A surface Ga atom (bonded to 3 N and Cl; 2.1 Å below the surface's top heavy atom; one of 12 alike) of GaN(0001) slab with three Cl adatoms per four first-layer Ga atoms was studied in r2SCAN ΔSCF on r2SCAN+rVV10 geometries (remark: its lab check passed, but had no case like this; the slab has an unscreened polarization field), where its relaxation contribution to the Ga 2p3/2 chemical shift with respect to the substrate peak equals 0.17 eV.